Computed values

c-CeO2(110) (fluorite, Fm-3m, free-standing slab, 8 cation layers), both in-plane lattice parameters strained by +2%, bare faces; r2SCAN+rVV10 (remark: not checked against measurements); mean Bader charge of the cations in cation layer 1, counted inward from the surface and averaged over the two faces 2.31 e; mean Bader charge of the cations in cation layer 2, counted inward from the surface and averaged over the two faces 2.38 e; mean Bader charge of the cations in cation layer 3, counted inward from the surface and averaged over the two faces 2.39 e; mean Bader charge of the cations in cation layer 4, counted inward from the surface and averaged over the two faces 2.39 e
a free-standing (011) film of 8 cation layers cut from non-polar orthorhombic (Pbcn) Hf0.5Zr0.5O2, indexed on a 4.9 × 5.7 × 5.2 Å cell, Hf and Zr in alternate planes, with 3 H2O taken up on each face per 38 Å² cell; r2SCAN+rVV10 (remark: not checked against measurements; sensitive to the arrangement of H); cation Bader charge averaged over cation layer 1 (layer 1 at the face with the higher vacuum level) 2.69 e; cation Bader charge averaged over cation layer 2 (layer 1 at the face with the higher vacuum level) 2.67 e; cation Bader charge averaged over cation layer 3 (layer 1 at the face with the higher vacuum level) 2.68 e; cation Bader charge averaged over cation layer 4 (layer 1 at the face with the higher vacuum level) 2.68 e; cation Bader charge averaged over cation layer 5 (layer 1 at the face with the higher vacuum level) 2.68 e; cation Bader charge averaged over cation layer 6 (layer 1 at the face with the higher vacuum level) 2.68 e
antipolar o-HfO2 (011) film (Pbca, freestanding, 8 cation layers thick), indexed with a = 10.0 Å, b = 5.2 Å, c = 5.0 Å, coverage of 6 H2O per 72 Å² on each surface; r2SCAN+rVV10 (remark: not checked against measurements); mean Bader charge of the cations in cation layer 1, counted inward from the surface and averaged over the two faces 2.66 e; mean Bader charge of the cations in cation layer 2, counted inward from the surface and averaged over the two faces 2.66 e; mean Bader charge of the cations in cation layer 3, counted inward from the surface and averaged over the two faces 2.66 e; mean Bader charge of the cations in cation layer 4, counted inward from the surface and averaged over the two faces 2.66 e